{"formula": "Ta2O5", "sg": "C2/m", "case": "+1% biaxial strain in the (100) plane", "xc": "PET-OMat-S (machine-learned potential)", "strain-induced change in total energy [meV/atom]": 1.661, "average in-plane stress (σxx + σyy)/2 (tensile > 0) [GPa]": 1.350}
{"formula": "β-silicon nitride", "case": "uniaxially strained by -0.5% along [0001]", "xc": "DFT (PBEsol)", "strain-induced change in total energy [meV/atom]": 0.440, "stress along the uniaxial loading direction (positive for tension) [GPa]": -2.448}